Computed values

PBEsol run on Ga₂W₃Nb₃ (#155) finished: volume = 15.9 Å³/atom
r2SCAN run on La2Au4Zn2AlGa (C222) finished: volume = 21.0 Å³/atom
r²SCAN+D3(BJ) run on HfTiSe4 (P2/m) finished: volume = 23.5 Å³/atom
r2SCAN run on ZnSr₄ (#87) finished: volume = 44.6 Å³/atom
PET-OMat-S (machine-learned potential) run on Zn₄Rh₈CdMgGe₂ (#139) finished: volume = 14.4 Å³/atom
PBEsol run on Hf3Co2NiSi3 (P3m1) finished: volume = 15.9 Å³/atom
MACE-MPA-0 (machine-learned potential) run on SnGeSiO₆ (#149) finished: volume = 9.9 Å³/atom
PET-OMAD-S (machine-learned potential) run on Cu₂K₂SiC₃ (#107) finished: volume = 25.0 Å³/atom
EAM (force field) run on AlCuW (#151) finished: volume = 15.5 Å³/atom
PET-OMAD-S (machine-learned potential) run on In₅CP₃N (#8) finished: volume = 17.8 Å³/atom
SG4 run on Sn₂Zn₂SiGeO₁₀ (#5) finished: volume = 12.8 Å³/atom
MACE-MPA-0 (machine-learned potential) run on Ir₂SrBaO₆ (#156) finished: volume = 14.7 Å³/atom